Task: estimate the HSE06 + spin-orbit coupling result for CdCu<sub>2</sub>S<sub>2</sub>SnTe<sub>2</sub> (space group Fmm2, No. 42).
Answer: undoped Seebeck coefficient (300 K) -442 μV/K, undoped Seebeck coefficient (600 K) -237 μV/K and undoped Seebeck coefficient (900 K) -162 μV/K

Task: estimate the HSE06 + spin-orbit coupling result for BaMg<sub>2</sub>Pb<sub>2</sub> (space group P4/nmm, No. 129).
Answer: undoped Seebeck coefficient (300 K) -18 μV/K